First-principles data

* GeHfO4 in Cmmm, -2.4% equibiaxial strain in (010): PBE calculated minimum direct energy gap 2.037 eV
* bazirite (BaO9Si3Zr), -4.5% equibiaxial strain in (0001), other strain components zero: HSE06 calculated minimum direct energy gap 7.048 eV
* Ba3O9Ti2Zr in Pmm2: HSEsol calculated minimum direct energy gap 3.939 eV
* Ge5Si3 in Cm, +3% uniaxial strain along [100]: GFN1-xTB (tight binding) (remark: doubtful: the gap is so narrow that the bands may be crossed or inverted) calculated minimum direct energy gap 0.475 eV